When ordered Zn<sub>0.25</sub>Hg<sub>0.75</sub>Te in #38 is calculated with Stillinger-Weber (force field) (remark: without LO-TO splitting), the highest zone-center phonon frequency is 254 cm-1.